Q: What does r2SCAN+rVV10 give for the etch step (*Si)2(*SiH)SiCl + Cl(g) → (*Si)(*SiH)SiCl2 + *Si• (Cl• breaking the Si-Si back bond) on Si(100) 2×1 with both atoms of every dimer bearing one H (A = 1.18 nm² per surface cell)?
A: The length of the new Si-Cl bond in the product is 2.10 Å.

Q: What does r2SCAN+rVV10 give for the etch step (*Si)GeCl3 + Cl2(g) → *SiCl + GeCl4(g) (Cl2 breaking the last Ge-Si back bond; once the site has reacted with 2 Cl2) on Cl-terminated Si0.5Ge0.5(100)-(2×1) with one Cl per dimer atom (at the Ge that starts bonded to Cl at 2.18, Cl at 2.18, Cl at 2.19, Cl at 2.77 and Si at 2.53 Å, whose 2.53 Å bond breaks, 1.22 nm² cell) (remark: includes the strain of a crowded layer; may include the relief of strain in an etched pit; one random arrangement of the alloy)?
A: The length of the new Si-Cl bond in the product is 2.06 Å.